* Pb2Se5 (space group P1, no. 1): r2SCAN and r2SCAN+rVV10 highest polar longitudinal frequency 250 cm-1
* Mg14CdZnO16 (space group Pmmm, no. 47): r²SCAN highest polar longitudinal frequency 709 cm-1